According to GGA-PBE, a neutral In vacancy (site 1 of 3) in InAlN2 (P3m1) (36-atom cell) has a mean outward shift of the defect site's first shell of neighbours of 0.097 Å and a largest shift of a host atom of 0.129 Å. At the PBE+D3(BJ) level, an isolated sheet of 2H-GaS (layer count 3) shows an ionization potential of 5.85 eV. Measurements on GaS (P63/mmc) find an ionisation energy of 6.5 eV. According to r²SCAN, the C11b CuHf2 (001) surface (22.3 Å thin film) (remark: doubtful: it includes the strain energy of another functional's geometry) has a surface energy of 2.81 J/m². At the optB86b-vdW level, the (10-10) surface of wurtzite ZnS (P63mc) (9.8 Å film) shows a calculated band gap of 2.25 eV. As measured, bulk ZnS (2H, P63mc) has a band gap of 3.91 eV (2 K, gap at Gamma). At the BLYP level, the V_Y⁰ defect in Al2Y (Fd-3m, cubic) (supercell size: 24 atoms) shows a density of states within about 0.4 eV of the Fermi level of 0.467 states/eV per atom. At the SCC-DFTB+LJ (tight binding) level, the V_C⁰ defect (site 1 of 2) in graphite (C) (P63/mmc, hexagonal) (supercell size: 36 atoms, reference: pure elements) (remark: doubtful: it includes the strain energy of another functional's geometry) shows a defect formation energy of 8.17 eV. At the r2SCAN+rVV10 level, an isolated sheet of ReMoSe4 (C2/m, monoclinic) (layer count 2) shows a cleavage energy of 0.40 J/m². At the GGA-PBEsol level, the VAlC2 (10-10) surface (P63mc, hexagonal) (5.7 Å thin film) shows an ionization potential of 5.22 eV. According to rSCAN, the Cu2RbCsO4 (010) surface (Amm2, orthorhombic) (10.2 Å thin film) has an ionization potential of 3.78 eV. According to GGA-PBE, the Ga2InAs3 (010) surface (Cmc21, orthorhombic) (7.1 Å thin film) has an electron affinity of 3.87 eV. According to HSE, the Mg4TeSe3 (11-20) surface (R3m, rhombohedral) (4.3 Å thin film) has an ionization potential of 6.74 eV. According to GGA-PBE, GaSc3O6 (R3, rhombohedral) (remark: doubtful: it includes the strain energy of another functional's geometry) has an energy of formation of -3.06 eV per atom. At the MACE-MPA-0 (machine-learned potential) level, Tl2V3Sc3C2 (P-4m2, tetragonal) shows a shear modulus (Hill average) of 61.32 GPa, a Young's modulus (Hill average) of 154.1 GPa, an elastic constant C11 of 194.8 GPa, an elastic constant C12 of 63.56 GPa, an elastic constant C13 of 62.37 GPa and an elastic constant C33 of 184.6 GPa. At the GGA-PBE level, CoRuTaTi (P4mm, tetragonal) shows an energy of formation of -0.40 eV per atom. At the GGA-PBEsol level, the TiZrSr2O6 (100) surface (I4/m, tetragonal) (5.6 Å thin film) shows a calculated smallest direct gap of 3.635 eV. According to GGA-PBEsol, the Co_Pt defect in NiPdPtFe (Pmmm, orthorhombic) (12.5% Co substitution) has a lattice constant a of 3.611 Å, a lattice constant b of 3.761 Å, a lattice constant c of 3.799 Å, a mean distance from the doped site to its 12 nearest neighbours of 2.582 Å and a change in volume per atom of -1.156 %. At the GGA-PBE level, the Bi2Mg2Ca (11-20) surface (P-3m1, trigonal) (4.7 Å thin film) shows an electron affinity of 2.89 eV. According to MACE-MPA-0 (machine-learned potential), the B_Si defect (site 2 of 2) in 4H-SiC (1/16 substitution) has a substitution energy of 1.67 eV. At the vdW-DF-cx level, Pt4O4Se3S (P3m1, trigonal) shows an energy of formation of -0.40 eV per atom. According to r²SCAN, the Ge_Si⁰ defect (site 1 of 5) in SiGe (P1, triclinic) (supercell size: 30 atoms) has a mean outward shift of the defect site's first shell of neighbours of 0.037 Å and a largest shift of a host atom of 0.040 Å. At the GGA-PBE level, Ti5ZrN6 (C2/m, monoclinic) shows a volume of 10.0 Å³ per atom. According to r²SCAN, the CsSeO4 (001) surface (I41/amd, tetragonal) (10.9 Å thin film) has a density of states within about 0.2 eV of the Fermi level of 1.399 states/eV per atom. According to r²SCAN, Ni3PtCo3Fe (P-4m2, tetragonal) has a density of states within about 0.4 eV of the Fermi level of 0.785 states/eV per atom, a spin polarisation near the Fermi level of -65.32 % and a largest spin moment on one atom of 2.987 μB. At the PBE+D3(BJ) level, Cu2SrSb2 (P4/nmm, tetragonal) shows a density of states within about 0.2 eV of the Fermi level of 0.326 states/eV per atom.